Simulation summary

Cd2In2Te5 (C2), (001) surface by PET-MAD -> ΔE_ads of undissociated H2S (relaxed and computed with an ML potential) -0.77 eV